Calculated properties

- TiTaN in P3m1, No. 156: r²SCAN second-highest principal plasma energy divided by the highest 0.82, solar absorptance of a flat surface 45 %, luminous transmittance in daylight (10 nm film) 22 %, quasi-static Q_LSPR (−ε_1/ε_2) at 633 nm 0.00, optical reflectivity at a wavelength of 633 nm 51 %, reflectance difference between polarizations at 633 nm 2 points
- Mn2CoAl in Fm-3m: r²SCAN second-highest principal plasma energy divided by the highest 1, solar absorptance of a flat surface 46 %, luminous transmittance in daylight (200 nm film) 0.00 %, quasi-static Q_LSPR (−ε_1/ε_2) at 555 nm 0.00, optical reflectivity at a wavelength of 555 nm 47 %, reflectance difference between polarizations at 555 nm 0 points
- B2 PdCu: r²SCAN second-highest principal plasma energy divided by the highest 1, solar absorptance of a flat surface 36 %, luminous transmittance in daylight (10 nm film) 25 %, quasi-static Q_LSPR (−ε_1/ε_2) at 633 nm 0.39, optical reflectivity at a wavelength of 633 nm 62 %, reflectance difference between polarizations at 633 nm 0 points
- MnFeP2 in Pmc2_1, No. 26: r²SCAN second-highest principal plasma energy divided by the highest 0.91, solar absorptance of a flat surface 50 %, luminous transmittance in daylight (10 nm film) 23 %, quasi-static Q_LSPR (−ε_1/ε_2) at 633 nm 0.00, optical reflectivity at a wavelength of 633 nm 49 %, reflectance difference between polarizations at 633 nm 6 points
- Hf4CN3 in R-3m, No. 166: r²SCAN second-highest principal plasma energy divided by the highest 1, solar absorptance of a flat surface 20 %, luminous transmittance in daylight (10 nm film) 72 %, quasi-static Q_LSPR (−ε_1/ε_2) at 800 nm 6.302, optical reflectivity at a wavelength of 800 nm 94 %, reflectance difference between polarizations at 800 nm 3 points
- Ta3AlC2 MAX phase: r²SCAN second-highest principal plasma energy divided by the highest 1, solar absorptance of a flat surface 44 %, luminous transmittance in daylight (10 nm film) 12 %, quasi-static Q_LSPR (−ε_1/ε_2) at 633 nm 0.00, optical reflectivity at a wavelength of 633 nm 57 %, reflectance difference between polarizations at 633 nm 8 points
- CsCl-type TbSb: r²SCAN second-highest principal plasma energy divided by the highest 1, solar absorptance of a flat surface 49 %, luminous transmittance in daylight (10 nm film) 36 %, quasi-static Q_LSPR (−ε_1/ε_2) at 633 nm 0.00, optical reflectivity at a wavelength of 633 nm 30 %, reflectance difference between polarizations at 633 nm 0 points
- WMn2B4 in Immm, No. 71: r²SCAN second-highest principal plasma energy divided by the highest 1, solar absorptance of a flat surface 42 %, luminous transmittance in daylight (200 nm film) 0.00 %, quasi-static Q_LSPR (−ε_1/ε_2) at 555 nm 0.00, optical reflectivity at a wavelength of 555 nm 54 %, reflectance difference between polarizations at 555 nm 0 points
- Nb4InC2As in P-6m2, No. 187: r²SCAN second-highest principal plasma energy divided by the highest 1, solar absorptance of a flat surface 46 %, luminous transmittance in daylight (200 nm film) 0.00 %, quasi-static Q_LSPR (−ε_1/ε_2) at 555 nm 0.00, optical reflectivity at a wavelength of 555 nm 51 %, reflectance difference between polarizations at 555 nm 7 points
- Y4Ni3Al in Pmm2: r²SCAN second-highest principal plasma energy divided by the highest 0.82, solar absorptance of a flat surface 39 %, luminous transmittance in daylight (10 nm film) 28 %, quasi-static Q_LSPR (−ε_1/ε_2) at 633 nm 0.36, optical reflectivity at a wavelength of 633 nm 59 %, reflectance difference between polarizations at 633 nm 2 points
- Nb3W5 in Im-3m: r²SCAN second-highest principal plasma energy divided by the highest 1, solar absorptance of a flat surface 35 %, luminous transmittance in daylight (200 nm film) 0.00 %, quasi-static Q_LSPR (−ε_1/ε_2) at 555 nm 0.00, optical reflectivity at a wavelength of 555 nm 54 %, reflectance difference between polarizations at 555 nm 0 points
- LiRh2Sb in Fm-3m: r2SCAN+rVV10 second-highest principal plasma energy divided by the highest 1, solar absorptance of a flat surface 48 %, luminous transmittance in daylight (10 nm film) 26 %, quasi-static Q_LSPR (−ε_1/ε_2) at 633 nm 0.00, optical reflectivity at a wavelength of 633 nm 47 %, reflectance difference between polarizations at 633 nm 0 points